r2SCAN on HSE06 geometries predicts that Hg$_{Al}$ in sapphire (alumina) (charge +2, spin 1/2, about C1 symmetry, nucleus: O with 3 Al at 1.89 to 2.02 Å and 1 Hg at 2.00 Å, 2.82 Å from the atom with the most spin) (remark: in a test radical the isotropic part was over 25% off the all-electron value) has an isotropic hyperfine parameter a for ¹⁷O of -10.5 MHz and a ¹⁷O anisotropic hfi parameter (A∥ − a)/2 of -7.53 MHz.
PBEsol on HSE06 geometries predicts that Ba on Hf's site next to Ta on Hf's site in monoclinic HfO2 (space group P21/c) (charge -2, spin 1/2, about C1 symmetry, nucleus: O with 3 Hf at 2.02 to 2.40 Å, 1 O at 2.32 Å and 1 Ta at 2.35 Å, 2.35 Å from the atom with the most spin) has an isotropic hyperfine parameter a for ¹⁷O of 0.45 MHz, a ¹⁷O anisotropic hfi parameter (A∥ − a)/2 of -2.92 MHz, a ¹⁷O quadrupole coupling constant of 1.68 MHz and a local spin population from Voronoi analysis of 0.035 electrons.